dissociation of adsorbed CH3Cl into adsorbed CH3 and Cl on Rh(100); optB88-vdW//rev-vdW-DF2 (remark: the same calculation in rev-vdW-DF2 missed its lab check); activation barrier from the adsorbed reactant: 0.68 eV; energy of the transition state relative to the gas-phase reactant: 0.00 eV
bond-breaking step MoCl5* → MoCl4* + chlorine adatom on molybdenum (321) with a preadsorbed NH density of 10.8 nm⁻², A = 1.11 nm²; optB88-vdW//rev-vdW-DF2 (remark: the same calculation in rev-vdW-DF2 missed its lab check on clean surfaces' barriers; the layer rearranges into a higher form than its reference, and a lower one may exist; the saddle has no imaginary mode on a rigid slab); activation barrier from the adsorbed reactant: 0.23 eV
decomposition step of surface-bound cyclic C(CH2CO)CHCHCHCH to cyclic C(CH2C)CHCHCHCH plus adsorbed O on Ir(100); optB88-vdW//rev-vdW-DF2 (remark: the same calculation in rev-vdW-DF2 missed its lab check); activation barrier from the adsorbed reactant: 0.88 eV
(CH3)2NNH2(ads) → CH3N(CH2)NH2(ads) + H(ads) on Ru(0001) with 1.3 nm⁻² of preadsorbed 2,3-dimethylbutadiene, 1.59 nm² cell, dmbd: 2,3-dimethylbutadiene; rev-vdW-DF2 (remark: this method missed its lab check on clean surfaces' barriers); activation barrier from the adsorbed reactant: 0.62 eV